First-principles data

[HSE06-D3(BJ)//r2SCAN+rVV10] m-ZrO2(-111) fluorinated to 18.0 F per nm², ligand transfer F* + B(CH3)3 → CH3* + BF(CH3)2, which hands CH3 to a top Zr atom (originally bonded to 5 F and 3 O), 1.33 nm² surface cell (remark: r2SCAN+rVV10 missed its lab check on barriers; the starting site has a lower form; the surface is metastable, as it has a lower form): activation energy from the adsorbed state = 1.29 eV, transition-state energy relative to the separated reactants = 0.83 eV, reverse activation barrier relative to the adsorbed products = 0.33 eV, effective activation energy Ea,eff (largest uphill climb from any state to a later one, desorption included) = 1.29 eV
[BEEF-vdW on rev-vdW-DF2 geometries] bare TiC(100), ordered monolayer of the thiol C18H38S (R-SH → RS* + ½ H2, R = octadecyl), 4.29 molecules per nm², 2 per cell (remark: not checked against measurements): monolayer formation energy per molecule from the uncoated substrate and the vapor (negative values favorable) = -1.28 eV, work function of the surface without the monolayer = 4.64 eV
[ωB97M-V/SMD//B3LYP-D4] Y–O bond cleavage in Y(OH)F(H2O)-OY(OH)2(H2O) (a cluster model of Y2O3) by HF together with H3O⁺ in aqueous solution, via initial addition of the incoming ligand to the metal, 1 M etchant as a preformed complex, 3 added explicit waters (remark: this method missed its lab check; includes the metal's uptake of water; the metal may hold too few waters; forms with a further bridge, which can be much lower, were left out): free energy of the pre-reaction complex with respect to the isolated reactants at 25 °C = -205.7 kJ/mol, Gibbs free energy change from the separated reactants to the product complex at 25 °C = -203.7 kJ/mol
[HSE06 hybrid DFT] wurtzite AlN (space group P63mc), W on Al's site, charge +2, spin 1/2, about Cs symmetry, nucleus: Al with 4 N at 1.86 to 1.95 Å, 3.21 Å from the atom with the most spin, mean of 2 alike (remark: the isotropic part lacks core polarization): principal ²⁷Al hyperfine coupling of smallest magnitude = 7.52 MHz, intermediate-magnitude principal value of the ²⁷Al hyperfine tensor = 8.16 MHz, largest-magnitude principal component of A(²⁷Al) = 11.1 MHz
[PBEsol ΔSCF on HSE06 geometries] SiO2/Si(001) interface, O atom (bonded to 2 Si at 1.61 to 1.63 Å with an angle of 147°; 3.1 Å from the defect's centre; 1.0 Å into the Si from the interface) at a Si dangling bond (backed by three Si, a model of the Pb1 centre) with B in place of the Si (charge 0; 1.1 Å into the Si from the interface) in a stack (remark: atoms' shifts narrowly missed their lab check; one small model of the interface): EB(O 1s, with defect) − EB(O 1s, same atom without defect) = -0.19 eV, ΔEB^initial(O 1s) vs. the same atom without the defect = -0.14 eV, contribution of final-state screening to the oxygen 1s XPS shift compared with the same atom without the defect = -0.05 eV
[HSE06 hybrid DFT] alpha-quartz GeO2, Pt interstitial, most stable configuration on the diffusion path (remark: a rival form or path lies close; not checked against measurements): defect relaxation volume for q = 0 = 23.9 Å^3
[r2SCAN meta-GGA] amorphous Ga-Zn-O with Ga:Zn = 5:1, O atom (bonded to 2 Ga and 1 Zn; 3.63 Å from the defect) at interstitial H (charge +1; as a hydroxyl; nearest metals Ga at 2.3 Å, Zn at 2.4 Å, Zn at 2.8 Å, Ga at 3.0 Å and Ga at 3.3 Å) (remark: not checked against measurements; a learned potential made the glass; without the cell's charged background, about 0.2 eV higher per unit of positive charge; with the core hole its sign may differ): O 1s binding energy shift in the initial-state approximation, relative to the O mean in the pristine film = 0.34 eV, O 1s binding energy shift in the initial-state approximation, relative to the same atom without the defect = 0.06 eV
[HISS] P_Ge + H near the GeO2/Ge(001) interface, 3.6 Å on the germanium side of interface no. 1 (remark: one site in one model; not checked against measurements): passivation reaction energy ΔEr (products minus reactants, H2 molecules as the atom reservoir, EF at mid-gap of Ge) = 0.67 eV
[HSE06+D3(BJ)//r2SCAN+rVV10] isolated Sn adatom on fully H-terminated diamond(111), one H per top C atom (remark: the same calculation in r2SCAN+rVV10 missed its lab check on metal adatoms): adsorption energy relative to the free atom (negative = bound) = -0.551 eV
[RPBE//rev-vdW-DF2] CCHCHCHCHC* dissociation to CCHCHCHCC* + H* on N/Ir(111) with 3.9 N atoms/nm², surface cell area 1.03 nm² (remark: the layer rearranges into a higher form than its reference, and a lower one may exist): barrier height from the adsorbed reactant to the transition state = 1.32 eV
[PBE0-D3(BJ)/SMD//B3LYP-D4] aqueous Si-N scission with H2PO4⁻ as the etching species (Si(CH3)(NH2)2-NHSiH3 cluster for SiCN), 3 added explicit waters, c(etchant) = 1 mol/L, along the associative path (remark: this method missed its lab check): Gibbs free energy change from the separated reactants to the product complex at 25 °C = -59.8 kJ/mol
[r2SCAN ΔSCF on HSE06 geometries] Si3N4 on the polar faces of GaN, N atom (bonded to 4 Ga at 1.94 to 2.08 Å; 3.1 Å from the defect's centre; 6.0 Å into the GaN from the interface at the N face (000-1) of GaN) at an N vacancy (charge -1; 6.0 Å into the GaN from the interface at the N face (000-1) of GaN) in a stack (remark: atoms' shifts narrowly missed their lab check; one small model of the interface): N 1s binding energy shift referenced to the average in the interior of defect-free GaN = -0.45 eV
[r2SCAN+rVV10] clean InN(0001) 2x2, In adatom model, reaction NH3(g) → NH2* + H* (dissociative adsorption; NH2 goes to the In rest atom and H to the In adatom) at an adatom and the nearest rest atom (bare In and bare In), 1.30 nm² surface cell (remark: its electronic state is in doubt; the path was followed in a higher electronic state): N-In internuclear distance across the new bond in the optimized product structure = 2.19 Å, H-In internuclear distance across the new bond in the optimized product structure = 2.14 Å
[r2SCAN meta-GGA] Pca2₁ HfO2 with 6.25% Sc on cation sites, compensated by vacancies on 1.56% of O sites, film orientation (001), biaxial strain -2%, one Hf30Sc2O63 SQS, switching path: uniform, via tetragonal (remark: the same calculation in r2SCAN+rVV10 missed its lab check; real films switch at far lower fields): theoretical intrinsic coercivity from the steepest slope of the polarization-reversal path, forward = 16.3 MV/cm, intrinsic coercive field from the maximum slope of the switching path, backward = 15.5 MV/cm
[HSE06 hybrid DFT] an N vacancy with added O near the interface of Al2O3 on GaN(0001), 0.9 Å into the GaN from interface 2, the N face, (000-1), of GaN against Al2O3 (remark: one site in one model): net spin moment, q = -1 = 0.00 μB, nearest-neighbour distance of the O atom (O–Al), q = -1 = 1.785 Å, IAO charge of the O atom, charge state -1 = -0.83 e
[DFT (PBEsol)] hydroxylated α-cristobalite SiO2(101) (single silanols, 4.9 OH/nm²), band of the Si-O stretch of OH bonded to Si (mixed with the bend of OH bonded to Si; motion of the slab's own bonds; 5 modes per cell) at the reacting site before the step O-H* + HfCp(NMe2)3 → O-Hf(NMe2)3* + CpH, cell area 1.6 nm² (remark: such values missed their lab check in r2SCAN+rVV10): intensity-weighted band centre (harmonic) = 905 cm-1